Within r²SCAN+D3(BJ), rhombohedral Al2CS in R3m (under biaxial strain of -3.6% in the (0001) plane, other dimensions fixed) (remark: doubtful) is found to have a hole effective mass (harmonic mean over directions) of 0.533 mₑ. monoclinic Y2Bi2Se3Te3 in Cm was studied in PBE+D3(BJ), where its hole effective mass (harmonic mean over directions) equals 0.377 mₑ. monoclinic sodium iron oxide (Na4FeO3) in Cc was studied in DFT (r2SCAN) (remark: doubtful), where its hole effective mass (harmonic mean over directions) equals 2.827 mₑ. Within DFT-LDA, hexagonal tungsten molybdenum oxide (WMo3O8) in P-6m2 is found to have a hole effective mass (harmonic mean over directions) of 0.525 mₑ. GeSi5C6 in P3m1 was studied in DFT (PBE), where its hole effective mass (harmonic mean over directions) equals 0.549 mₑ. orthorhombic Sn2GeSiO8 in Cmm2 was studied in PBE+D3(BJ), where its hole effective mass (harmonic mean over directions) equals 1.646 mₑ. Within DFT (r2SCAN), marcasite FeS2 in Pnnm (+1% biaxial strain in the (001) plane) is found to have a hole effective mass (harmonic mean over directions) of 0.802 mₑ, a strain energy Es of 2.879 meV/atom and a mean in-plane stress (negative in compression) of 3.559 GPa. Within TASK, trigonal mercury zinc sulfide (HgZnS2) in P3m1 is found to have a hole effective mass (harmonic mean over directions) of 0.452 mₑ. Within DFT-LDA, tetragonal GaPO4 (gallium orthophosphate) in I-4 (uniaxial [110] strain of +2.4%) (remark: doubtful) is found to have a hole effective mass (harmonic mean over directions) of 3.917 mₑ. trigonal scandium indium aluminum nitride (ScInAlN3) in P3m1 was studied in DFT (PBEsol) (remark: doubtful), where its hole effective mass (harmonic mean over directions) equals 0.687 mₑ. Within GLLB-SC, tetragonal zirconium oxysulfide in P4/nmm (-3.6% (110) biaxial strain) is found to have a hole effective mass (harmonic mean over directions) of 0.550 mₑ. A 2D sheet of PbPS3 was studied in optB86b-vdW, where its hole effective mass (harmonic mean over directions) equals 4.913 mₑ. Within DFT-LDA, SnO2 in P6222 (remark: doubtful) is found to have a hole effective mass (harmonic mean over directions) of 3.917 mₑ. trigonal Sc4AlBN6 in P3m1 was studied in DFT (PBEsol), where its hole effective mass (harmonic mean over directions) equals 2.322 mₑ. monoclinic K2La2SiC3O12 in Pm (+0.75% (001) biaxial strain) was studied in DFT (PBEsol) (remark: doubtful), where its hole effective mass (harmonic mean over directions) equals 2.463 mₑ. Within rev-vdW-DF2, trigonal W2Se3Te in P3m1 (under uniaxial strain of -3% in the [11-20] direction, other dimensions fixed) (remark: doubtful) is found to have a hole effective mass (harmonic mean over directions) of 1.189 mₑ. rhombohedral indium aluminum gallium sulfide (InAl2GaS6) in R3 (under biaxial strain of +3.6% in the (11-20) plane, other dimensions fixed) was studied in DFT-LDA, where its hole effective mass (harmonic mean over directions) equals 0.617 mₑ, its strain energy Es equals 29.27 meV/atom and its mean in-plane stress (negative in compression) equals 6.845 GPa. monoclinic HfZrO4 (HZO) in Pc was studied in DFT (PBE) (remark: doubtful), where its hole effective mass (harmonic mean over directions) equals 2.312 mₑ. Within DFT (PBEsol), trigonal barium strontium titanium oxide (BaSr2Ti3O9) in P-3m1 (+0.75% (0001) biaxial strain) (remark: doubtful: the result may have an error that comes from the set-up or the analysis) is found to have a hole effective mass (harmonic mean over directions) of 1.208 mₑ. monoclinic NaLiP2Se4 in Cm (at the lattice parameters of NaLiAs2Se4) was studied in DFT (PBEsol), where its hole effective mass (harmonic mean over directions) equals 0.144 mₑ. tetragonal potassium tantalum oxide (K3TaO8) in I-42m (+0.75% (001) biaxial strain) was studied in DFT-LDA, where its hole effective mass (harmonic mean over directions) equals 3.607 mₑ. Within DFT (r2SCAN), orthorhombic Y2PF3 in Cmmm (at 2 gigapascals) is found to have a hole effective mass (harmonic mean over directions) of 2.259 mₑ. trigonal Cd5HgS5Se in P3m1 (at 0.5 gigapascals) was studied in DFT (r2SCAN), where its hole effective mass (harmonic mean over directions) equals 0.351 mₑ. Within DFT-LDA, a 2D sheet of Sn4SSeTe2 is found to have a hole effective mass (harmonic mean over directions) of 0.338 mₑ.